Substitutional La on the Al site (LaAl) in alpha-Al2O3 (charge q = 0, with off-site relaxation of La) was studied in HSE06 (partly with r2SCAN force constants) + T-matrix (remark: not checked against measurements), where its lowest-lying phonon scattering resonance frequency, phase-shift derived, sharp or broad equals 3.6 THz. Within r2SCAN + T-matrix, the N interstitial (N_i) in cubic diamond (C) (net charge +1 e) (remark: not checked against measurements) is found to have a lowest-lying phonon scattering resonance frequency, phase-shift derived, sharp or broad of 9.5 THz.